At the PBE level, Cs2Cu2Se4Ti (P42/mcm, No. 132) (at 2 GPa) (remark: doubtful) shows a direction-averaged hole mass mh (harmonic mean) of 1.120 m₀.